Calculated properties

Formula, Space group, Case, Theory, Remark, Result
YB4, P4/mbm, r2SCAN lattice parameters and atomic positions, LAK + Boltzmann transport with a constant relaxation time, the same calculation in r2SCAN missed its lab check on Hall coefficients for a constant mean free path; so anisotropic that a polycrystal's value can lie far from the mean, "ordinary Hall coefficient for B ∥ a and ωcτ ≪ 1 at 295 K (RH < 0 for electrons) -3.49 ×10⁻¹⁰ m³/C; 295 K low-field ordinary Hall coefficient (B along c, electrons negative, holes positive) -20.7 ×10⁻¹⁰ m³/C; ordinary Hall effect (OHE) coefficient averaged over orientations at 295 K (weak field, negative for electrons) -9.22 ×10⁻¹⁰ m³/C"
Lu2Au, Pnma, "r2SCAN structure, axes b < a < c", r²SCAN+SOC + Boltzmann transport with a constant relaxation time, the same calculation in r2SCAN missed its lab check on Hall coefficients for a constant mean free path; the mean Hall coefficient's sign depends on the scattering that is assumed, "ordinary Hall coefficient for B ∥ a and ωcτ ≪ 1 at 295 K (RH < 0 for electrons) 11.4 ×10⁻¹⁰ m³/C; ordinary Hall coefficient R0 at 295 K in a weak field parallel to b (negative for electron-like carriers) -30.0 ×10⁻¹⁰ m³/C; 295 K low-field ordinary Hall coefficient (B along c, electrons negative, holes positive) 20.1 ×10⁻¹⁰ m³/C; ordinary Hall effect (OHE) coefficient averaged over orientations at 295 K (weak field, negative for electrons) 0.490 ×10⁻¹⁰ m³/C"
RhAs, Pnma, "r2SCAN structure, axes b < a < c", r²SCAN+SOC + Boltzmann transport with a constant relaxation time, the same calculation in r2SCAN missed its lab check on Hall coefficients for a constant mean free path; the mean Hall coefficient's sign depends on the scattering that is assumed, "ordinary Hall coefficient for B ∥ a and ωcτ ≪ 1 at 295 K (RH < 0 for electrons) 3.61 ×10⁻¹⁰ m³/C; ordinary Hall coefficient R0 at 295 K in a weak field parallel to b (negative for electron-like carriers) 0.275 ×10⁻¹⁰ m³/C; 295 K low-field ordinary Hall coefficient (B along c, electrons negative, holes positive) 8.33 ×10⁻¹⁰ m³/C; ordinary Hall effect (OHE) coefficient averaged over orientations at 295 K (weak field, negative for electrons) 4.07 ×10⁻¹⁰ m³/C"
TaMoN, P4/nmm, r2SCAN structure, r²SCAN + Boltzmann transport with a constant mean free path, this method missed its lab check; the lattice has imaginary phonons at 295 K in one or more functionals; so anisotropic that a polycrystal's value can lie far from the mean, "ordinary Hall coefficient for B ∥ a and ωcτ ≪ 1 at 295 K (RH < 0 for electrons) -3.78 ×10⁻¹⁰ m³/C; 295 K low-field ordinary Hall coefficient (B along c, electrons negative, holes positive) -1.50 ×10⁻¹⁰ m³/C; ordinary Hall effect (OHE) coefficient averaged over orientations at 295 K (weak field, negative for electrons) -3.02 ×10⁻¹⁰ m³/C"
CsAgCl3, I4/mmm, r2SCAN lattice parameters and atomic positions, HSE06 + Boltzmann transport with a constant mean free path, "the same calculation in r2SCAN missed its lab check; without dispersion, so weakly bound layers or chains may lie too far apart; the mean Hall coefficient's sign depends on the scattering that is assumed; so anisotropic that a polycrystal's value can lie far from the mean", "ordinary Hall coefficient for B ∥ a and ωcτ ≪ 1 at 295 K (RH < 0 for electrons) 33.0 ×10⁻¹⁰ m³/C; 295 K low-field ordinary Hall coefficient (B along c, electrons negative, holes positive) -65.3 ×10⁻¹⁰ m³/C; ordinary Hall effect (OHE) coefficient averaged over orientations at 295 K (weak field, negative for electrons) 0.211 ×10⁻¹⁰ m³/C"
4H-Ag, P63/mmc, r2SCAN structure, r²SCAN + Boltzmann transport with a constant mean free path, this method missed its lab check, "ordinary Hall coefficient for B ∥ a and ωcτ ≪ 1 at 295 K (RH < 0 for electrons) -0.807 ×10⁻¹⁰ m³/C; 295 K low-field ordinary Hall coefficient (B along c, electrons negative, holes positive) -0.555 ×10⁻¹⁰ m³/C; ordinary Hall effect (OHE) coefficient averaged over orientations at 295 K (weak field, negative for electrons) -0.723 ×10⁻¹⁰ m³/C"
L12 ScGa3, Pm-3m, r2SCAN lattice parameters and atomic positions, PBEsol + Boltzmann transport with a constant relaxation time, the same calculation in r2SCAN missed its lab check on Hall coefficients for a constant mean free path, "295 K ordinary Hall coeff. (low field, − for electrons, + for holes) -2.80 ×10⁻¹⁰ m³/C"
Li2PdSb, F-43m, r2SCAN lattice parameters and atomic positions, r²SCAN + Boltzmann transport with a constant relaxation time, this method missed its lab check on Hall coefficients for a constant mean free path, "295 K ordinary Hall coeff. (low field, − for electrons, + for holes) 2.22 ×10⁻¹⁰ m³/C"
Nb2InC MAX phase, P63/mmc, r2SCAN structure, r²SCAN + Boltzmann transport with a constant relaxation time, this method missed its lab check on Hall coefficients for a constant mean free path, "ordinary Hall coefficient for B ∥ a and ωcτ ≪ 1 at 295 K (RH < 0 for electrons) -4.06 ×10⁻¹⁰ m³/C; 295 K low-field ordinary Hall coefficient (B along c, electrons negative, holes positive) -0.143 ×10⁻¹⁰ m³/C; ordinary Hall effect (OHE) coefficient averaged over orientations at 295 K (weak field, negative for electrons) -2.75 ×10⁻¹⁰ m³/C"
Zr3O, R-3c, r2SCAN lattice parameters and atomic positions, PBEsol + Boltzmann transport with a constant relaxation time, the same calculation in r2SCAN missed its lab check on Hall coefficients for a constant mean free path; a component's sign depends on the scattering that is assumed; so anisotropic that a polycrystal's value can lie far from the mean, "ordinary Hall coefficient for B ∥ a and ωcτ ≪ 1 at 295 K (RH < 0 for electrons) -12.2 ×10⁻¹⁰ m³/C; 295 K low-field ordinary Hall coefficient (B along c, electrons negative, holes positive) -8.19 ×10⁻¹⁰ m³/C; ordinary Hall effect (OHE) coefficient averaged over orientations at 295 K (weak field, negative for electrons) -10.9 ×10⁻¹⁰ m³/C"
TiPtSi, Pnma, "DFT-r2SCAN optimised structure, b0 < a0 < c0", r²SCAN + Boltzmann transport with a constant mean free path, this method missed its lab check; a component's sign depends on the scattering that is assumed, "ordinary Hall coefficient for B ∥ a and ωcτ ≪ 1 at 295 K (RH < 0 for electrons) 4.62 ×10⁻¹⁰ m³/C; ordinary Hall coefficient R0 at 295 K in a weak field parallel to b (negative for electron-like carriers) 88.2 ×10⁻¹⁰ m³/C; 295 K low-field ordinary Hall coefficient (B along c, electrons negative, holes positive) 49.9 ×10⁻¹⁰ m³/C; ordinary Hall effect (OHE) coefficient averaged over orientations at 295 K (weak field, negative for electrons) 47.6 ×10⁻¹⁰ m³/C"
Hf2Ge, I4/mcm, r2SCAN lattice parameters and atomic positions, HSE06 + Boltzmann transport with a constant mean free path, the same calculation in r2SCAN missed its lab check; so anisotropic that a polycrystal's value can lie far from the mean, "ordinary Hall coefficient for B ∥ a and ωcτ ≪ 1 at 295 K (RH < 0 for electrons) 0.846 ×10⁻¹⁰ m³/C; 295 K low-field ordinary Hall coefficient (B along c, electrons negative, holes positive) 14.2 ×10⁻¹⁰ m³/C; ordinary Hall effect (OHE) coefficient averaged over orientations at 295 K (weak field, negative for electrons) 5.29 ×10⁻¹⁰ m³/C"